Computed values

At the MS-B86bl level, LiNa3I4 in I-42m, tetragonal (remark: doubtful: it includes the strain energy of another functional's geometry) shows a ΔHf of -1.30 eV/atom.

According to RPA@r2SCAN, AgBiO2 in C2/m, monoclinic has a ΔHf of -0.81 eV/atom.

According to r²SCAN, AgGe2SiP4 in Fmm2, orthorhombic has a ΔHf of -0.02 eV/atom.

According to GGA-PBEsol, SnGeC6 in P3m1, trigonal has a ΔHf of 1.24 eV/atom.

At the HSE06 level, TiPdGe in P-62m, hexagonal shows a ΔHf of -0.80 eV/atom.

According to OFR2, Pb3Hg3SeTe5 in Pmm2 (remark: doubtful: it includes the strain energy of another functional's geometry) has a ΔHf of -0.16 eV/atom.

At the HSE06 level, TiPt2 in Cmcm, orthorhombic (remark: doubtful: it includes the strain energy of another functional's geometry) shows a ΔHf of -1.01 eV/atom.

At the GGA-PBEsol level, LaNiZn in P4/nmm, tetragonal shows a ΔHf of -0.30 eV/atom.

According to TPSS, NiWSe4 in P2/c, monoclinic (remark: doubtful: it includes the strain energy of another functional's geometry) has a ΔHf of -0.15 eV/atom.

According to GGA-PBEsol, GeSbAs2 in Cm, monoclinic has a ΔHf of 0.03 eV/atom.

At the r²SCAN level, K2PtF4 in P4/mmm shows a ΔHf of -2.32 eV/atom.

According to GGA-PBEsol, LiCuSe in P-6m2, hexagonal has a ΔHf of -0.56 eV/atom.

At the HSE06 level, HgAt in F-43m shows a ΔHf of -0.24 eV/atom.

At the rVV10 level, In2GaTeSe2 in P3m1, trigonal shows a ΔHf of -0.41 eV/atom.

According to r²SCAN, Rb2CaThSe4 in P2/m has a ΔHf of -1.96 eV/atom.

At the HSE06 level, TiGe in P4/mmm (remark: doubtful: it includes the strain energy of another functional's geometry) shows a ΔHf of 0.05 eV/atom.

At the MACE-MPA-0 (machine-learned potential) level, Al3In2NAs4 in Imm2, orthorhombic shows a ΔHf of -0.30 eV/atom.

At the HSE06 level, FeIrCu2 in P4mm, tetragonal (remark: not the ground state) shows a ΔHf of 0.07 eV/atom.

At the RPA@r2SCAN level, CoBiS in Pmn2_1, orthorhombic shows a ΔHf of -0.28 eV/atom.

According to HSE06, TiNbSb in I4/mmm, tetragonal has a ΔHf of -0.49 eV/atom.

At the LDA level, HfSnO in P3m1, trigonal shows a ΔHf of -1.71 eV/atom.

According to GGA-PBEsol, HfZnAl2 in P4/mmm, tetragonal has a ΔHf of -0.40 eV/atom.

According to vdW-DF2, SnO2 in I-4 has a ΔHf of -1.40 eV/atom. When SnO2 (tetragonal, P42/mnm) is measured, the formation enthalpy is -577.6 kJ/mol, or -1.995 eV/atom (298.15 K).

At the PBEsol+D3(BJ) level, Pb2CGe in P3m1, trigonal (remark: doubtful: it includes the strain energy of another functional's geometry) shows a ΔHf of 1.10 eV/atom.